formula & case & method & remark & result \\
\hline
bare NiAl(110) & surface Al atom (bonded to 6 Ni and 3 Al, and to 2 O of the adsorbate; 0.1 Å above the adsorbate-free surface's top heavy atom) beside reacted H2O2 (split into 2 × OH (on Al and Ni)), coverage 1.08 per nm² & RPBE ΔSCF on r²SCAN+rVV10 geometries & its lab check passed, but had no case like this; other products may be lower & aluminum 2p3/2 core-electron binding energy shift (ΔCEBE) from the same level in the substrate 1.14 eV \\
amorphous Al2O3 surface with F at an areal density of 7.2 atoms/nm² & surface Al atom (bonded to F and 2 O, and to F of the adsorbate; 1.0 Å below the adsorbate-free surface's top heavy atom) beside intact adsorbed WF6, coverage 0.90 per nm² & HSE06 ΔSCF on r²SCAN+rVV10 geometries & its lab check passed, but had no case like this; one small patch, and a learned potential made the glass; the surface is metastable, as it has a lower form; a bond of the surface opens & aluminum 2p3/2 core-electron binding energy shift (ΔCEBE) from the same level in the substrate 0.12 eV \\
bare RuAl(110) & surface Al atom (bonded to 6 Ru and 2 Al, and to F of the adsorbate; 0.1 Å above the adsorbate-free surface's top heavy atom; one of 2 alike) beside intact adsorbed WF6, coverage 1.00 per nm² & RPBE ΔSCF on r²SCAN+rVV10 geometries & its lab check passed, but had no case like this; partly dissociated, with a bond stretched by over 18%; at best metastable, as a reacted form is lower & aluminum 2p3/2 core-electron binding energy shift (ΔCEBE) from the same level in the substrate 0.78 eV \\
bare AlN(10-10) & surface Al atom (bonded to 3 N, and to C of the adsorbate; 0.1 Å above the adsorbate-free surface's top heavy atom) beside reacted CF2 (split into CF (on Al and N) and F (on Al)), coverage 1.08 per nm² & r²SCAN ΔSCF on r²SCAN+rVV10 geometries & its lab check passed, but had no case like this; other products may be lower & aluminum 2p3/2 core-electron binding energy shift (ΔCEBE) from the same level in the substrate 0.89 eV; Al 2p3/2 XPS shift due to initial-state effects, measured from the substrate's own peak 0.78 eV; final-state component of the Al 2p3/2 CLS (referenced to the substrate line) 0.11 eV \\
α-cristobalite SiO2(101) with 4.9 single silanols per nm² & Al atom (bonded to 3 C, and to O of the surface) of intact adsorbed Al(iBu)3, coverage 0.61 per nm² & PBEsol ΔSCF on r²SCAN+rVV10 geometries & not checked against measurements & core-level Al 2p3/2 binding-energy shift (relative to Al bonded to 3 C in gaseous Al(iBu)3) -1.08 eV \\